Computed values

Crystal & Symmetry & System & Theory & Result & experiment \\
\hline
Ga$_2$Si$_2$O$_7$ & #2 & - & HSE06 & calculated least direct gap 6.00 eV; calculated band gap with spin-orbit coupling 5.75 eV & - \\
LuGa$_{15}$As$_{12}$P$_4$ & #160 & - & r2SCANh & formation energy -0.51 eV/atom & - \\
Bi$_2$MoO$_6$(130) surface & #64 & - & r2SCAN & ionization energy 6.97 eV & - \\
Cu$_{19}$Sn$_{16}$ & #1 & - & r2SCAN+rVV10 & net magnetic moment 0.00 μB/atom & - \\
Sc$_4$SbS$_3$ & #194 & - & r2SCAN+rVV10 & formation energy -1.88 eV/atom & - \\
clinopyroxene ZnSiO3 & C2/c & - & the study of doping limits (r2SCAN, against HSE06's band edges) & n-type doping limit below the conduction-band bottom 0.70 eV & - \\
stishovite (SiO2) & P42/mnm & - & B3LYP & net magnetic moment 0.00 μB/atom & - \\
hawleyite (CdS) & - & - & the study of doping limits (r2SCAN+rVV10, against HSE06's band edges) & n-type doping limit below the conduction-band bottom -0.87 eV; p-type doping limit above the valence-band top -0.08 eV; higher doping limit -0.08 eV & - \\
YInSe$_3$(11-20) surface & #160 & - & r2SCAN+D4 & surface energy 0.71 J/m2 & - \\
Ba$_2$Rh$_2$Pb & #15 & - & r2SCAN & density 8.31 g/cm³; energy above competing phases 32 meV/atom; cohesive energy 3.97 eV/atom; states at Fermi level 0.50 per eV per atom & - \\
K$_2$Pb$_2$Ge$_2$O$_7$ & #147 & - & r2SCAN+rVV10 & volume 17.2 Å³/atom & - \\
BaCuIn3 & I4mm & - & r2SCAN+rVV10 & formation energy -0.42 eV/atom & - \\
Hf$_2$AlN MAX phase & #194 & S interstitial & r2SCAN & binding energy of one added S atom -0.16 eV; volume that one added S atom takes up 14.3 Å³; change of the cell's net moment with one S atom added 0.00 μB & - \\
SrSc$_2$Te$_4$(101) surface & #62 & - & r2SCAN+rVV10 & surface energy 0.69 J/m2 & - \\
AgCuCdSiTe$_4$ & #82 & - & r2SCAN+rVV10 & binding energy of a hydrogen-like donor 8.0 meV; orbital radius of a hydrogen-like donor 72.6 Å; static permittivity that screens a point charge 12.4 & - \\
Ag$_2$Se & #62 & - & HSE06 & calculated least direct gap 0.32 eV & Ag2Se (β, orthorhombic, P212121): band gap 0.15 eV (bulk) \\